First-principles data

At the r2SCAN ΔSCF on r2SCAN+rVV10 geometries level, a surface Zn atom (bonded to 4 O; 1.3 Å below the adsorbate-free surface's top heavy atom; one of 4 alike) beside intact adsorbed HfCp(NMe2)3 on (0001) face of wurtzite-structure ZnO after hydroxylation, carrying 5.6 OH bridges per nm² (coverage 0.92 per nm²) (remark: its lab check passed, but had no case like this; the slab has an unscreened polarization field; partly dissociated, with a bond stretched by over 18%; the slab's own field lowers the top's lines by roughly 0.2 eV against the substrate's; its calibration, in a metal, may not carry over; a bond of the surface opens; less sure, as electrons probably drifted into a level that the hole pulls down) shows a BE(Zn 2p3/2) relative to E_vac of the surface prior to adsorption (single-line experimental calibration) of 1024.56 eV.